DFT results

r2SCAN run on AlIn₄N₅ (R3m), -4.5% uniaxial strain along [1-100] finished: lowest ω_opt(Γ) (< 0 if imaginary) = 50.15 1/cm
r2SCAN run on TlBa₂O₃Br (P4/nmm) finished: lowest ω_opt(Γ) (< 0 if imaginary) = -34.32 1/cm, mean electronic dielectric constant ε∞ = 4.708, directionally averaged long-wavelength refractive index = 2.170
PBEsol run on Heusler ScCu2In (Fm-3m) finished: lowest ω_opt(Γ) (< 0 if imaginary) = 123.4 1/cm
r2SCAN run on SnBi₂PbO₆ (R3) finished: lowest ω_opt(Γ) (< 0 if imaginary) = 69.91 1/cm, mean electronic dielectric constant ε∞ = 5.991, directionally averaged long-wavelength refractive index = 2.448, birefringence Δn (ne − no) = -0.080
PET-OMAD-S (machine-learned potential) run on Ga₃In₂As₂Sb₃ (R3m), +1% biaxial strain in the (10-10) plane finished: lowest ω_opt(Γ) (< 0 if imaginary) = 28.36 1/cm
LDA run on germanium monoxide (P6₃mc) finished: lowest ω_opt(Γ) (< 0 if imaginary) = 39.54 1/cm
MACE-MPA-0 (machine-learned potential) run on SnInTi₆ (P-6m2) finished: lowest ω_opt(Γ) (< 0 if imaginary) = 79.30 1/cm
LDA run on MgSe₂ (R-3m), +3.6% biaxial strain in the (0001) plane, other dimensions held finished: lowest ω_opt(Γ) (< 0 if imaginary) = 78.86 1/cm
PBEsol run on CdHgTe₂ (Cm) finished: lowest ω_opt(Γ) (< 0 if imaginary) = 21.10 1/cm
r²SCAN+D3(BJ) run on SiBiSe3 (P-31m), on the lattice of SiBiTe3 finished: lowest ω_opt(Γ) (< 0 if imaginary) = 22.94 1/cm
r2SCAN run on chalcopyrite silver indium selenide finished: lowest ω_opt(Γ) (< 0 if imaginary) = 24.24 1/cm, mean κ_lat (T = 300 K) = 0.986 W/(m K), lattice thermal conductivity κ⊥ (normal to c) at 300 K = 0.998 W/(m K), lattice thermal conductivity parallel to c (300 K) = 0.960 W/(m K), mean phonon thermal conductivity κph at 300 K, excluding phonon-isotope scattering = 0.989 W/(m K) [experiment: thermal conductivity 3 W/(m K) (chalcopyrite, 300 K)]
PBEsol run on pyrite-type lead dioxide, +4.5% shear strain between [110] and [001] finished: lowest ω_opt(Γ) (< 0 if imaginary) = -45.14 1/cm
rVV10 run on TiSnO₃ (P2₁/m), -1.2% biaxial strain in the (010) plane finished: lowest ω_opt(Γ) (< 0 if imaginary) = 47.36 1/cm
PBEsol run on 8H-ZnS (P63mc), at 6 GPa finished: lowest ω_opt(Γ) (< 0 if imaginary) = 31.64 1/cm, mean κ_lat (T = 300 K) = 28.06 W/(m K), lattice thermal conductivity κ⊥ (normal to c) at 300 K = 29.62 W/(m K), lattice thermal conductivity parallel to c (300 K) = 24.95 W/(m K), mean phonon thermal conductivity κph at 300 K, excluding phonon-isotope scattering = 31.96 W/(m K) [experiment: ZnS (cubic, F-43m) at ambient pressure: thermal conductivity 27 W/(m K) (300 K); ZnS (phase not stated) at ambient pressure: thermal conductivity 27 W/(m K) (300 K, pulse method); ZnS (wurtzite, P63mc) at ambient pressure: thermal conductivity 27 W/(m K) (in the basal plane)]
r2SCAN run on CuPd₂Zn (Fm-3m), +1.6% biaxial strain in the (110) plane finished: lowest ω_opt(Γ) (< 0 if imaginary) = 145.6 1/cm
PBEsol run on Cu₅AgRu₂ (P4/mmm) finished: lowest ω_opt(Γ) (< 0 if imaginary) = -53.62 1/cm
LDA run on Sb₂Se₂Te (R3m) finished: lowest ω_opt(Γ) (< 0 if imaginary) = 53.43 1/cm
PBEsol run on CuIrMg₄Ge₂ (P-6m2) finished: lowest ω_opt(Γ) (< 0 if imaginary) = 76.68 1/cm
PET-MAD-S 1.6 (machine-learned potential) run on HgK₂SiSSe₃ (Cm) finished: lowest ω_opt(Γ) (< 0 if imaginary) = 36.17 1/cm
r2SCAN run on Au₂Hf (I4/mmm), on the lattice of TiAu2 finished: lowest ω_opt(Γ) (< 0 if imaginary) = 122.6 1/cm
LDA run on Al₄PAsSb₂ (P-4m2) finished: lowest ω_opt(Γ) (< 0 if imaginary) = 58.97 1/cm
PBE0 run on Ag₂NaKC₄N₄ (P2/m), at 8 GPa finished: lowest ω_opt(Γ) (< 0 if imaginary) = 25.75 1/cm
HSE06 run on GaLa₃C (Pm-3m), on the lattice of Gd3GaC finished: lowest ω_opt(Γ) (< 0 if imaginary) = -353.6 1/cm
r2SCAN run on Sc3W2Se (Immm) finished: lowest ω_opt(Γ) (< 0 if imaginary) = -106.9 1/cm
r2SCAN run on AlGa₂P₃ (I-4m2), at 3 GPa finished: lowest ω_opt(Γ) (< 0 if imaginary) = 103.7 1/cm, mean κ_lat (T = 300 K) = 55.91 W/(m K), lattice thermal conductivity κ⊥ (normal to c) at 300 K = 59.79 W/(m K), mean phonon thermal conductivity κph at 300 K, excluding phonon-isotope scattering = 57.68 W/(m K)
PBEsol run on GaAlIn₄P₂As₄ (Cm), +1.5% biaxial strain in the (001) plane finished: lowest ω_opt(Γ) (< 0 if imaginary) = 42.77 1/cm
r2SCAN run on Sn₂Ge₃C (P3m1), +2.4% biaxial strain in the (10-10) plane, other dimensions held finished: lowest ω_opt(Γ) (< 0 if imaginary) = 49.53 1/cm
HSE06+D3 run on gamma-gallium selenide (R3m), +2% uniaxial strain along [1-100] finished: lowest ω_opt(Γ) (< 0 if imaginary) = 57.53 1/cm
PET-OMat-S (machine-learned potential) run on Si₃Ge₂Sn (P3m1) finished: lowest ω_opt(Γ) (< 0 if imaginary) = 52.29 1/cm
LDA run on krypton (Pm-3n), at 3 GPa finished: lowest ω_opt(Γ) (< 0 if imaginary) = 31.08 1/cm
PET-OMAD-S (machine-learned potential) run on B₂NP (P-4m2), at 4 GPa finished: lowest ω_opt(Γ) (< 0 if imaginary) = 395.0 1/cm, mean κ_lat (T = 300 K) = 122.6 W/(m K), lattice thermal conductivity κ⊥ (normal to c) at 300 K = 121.9 W/(m K), lattice thermal conductivity parallel to c (300 K) = 123.9 W/(m K), mean phonon thermal conductivity κph at 300 K, excluding phonon-isotope scattering = 129.6 W/(m K)
PET-OMAD-S (machine-learned potential) run on RuW2C2N (Amm2) finished: lowest ω_opt(Γ) (< 0 if imaginary) = -35.15 1/cm